GaCl₃ adsorbed on the bare (111) facet of Cu, coverage 1.14 per nm², reacted: split into GaCl (on Cu) and 2 × Cl (on Cu), 2 Ga-Cl bonds opened | r²SCAN+rVV10 | shortest bond from adsorbate Ga to surface Cu: 2.38 Å | shortest bond from adsorbate Cl to surface Cu: 2.34 Å